Computed values

monoclinic GaScO3 (#12), (001) slab, 11.7 Å film by GGA-PBE → ionization energy 6.57 eV
ScAlN2 (I41/amd), (001) surface, 8.4 Å film by rev-vdW-DF2 → ionization energy 4.02 eV
monoclinic In2AlGaSe2Te2 (#6), isolated sheet, 2 layers by r²SCAN+D3(BJ) (remark: doubtful) → ionization energy 5.98 eV
PbSnTe2, slab cut parallel to the (110) plane, about 10 Å thick ({100} on the underlying cubic axes), with Ge for the outermost Sn by GGA-PBEsol → ionization energy 4.57 eV